Calculated properties

Within revPBE, the trigonal Al3 Cu2 Ni1 (10-10) surface (space group P-3m1) (film thickness 7.1 Å) (remark: doubtful: it includes the strain energy of another functional's geometry) is found to have a surface energy σ of 1.18 J/m2. Within MACE-MPA-0+D3(BJ) (machine-learned potential), the (100) face of TiO$_2$(B) (space group C2/m) (film thickness 11.6 Å) is found to have a surface energy σ of 1.52 J/m2. As measured, TiO2 (rutile, P42/mnm) has a mean surface energy of 2.2 J/m² (calorimetry).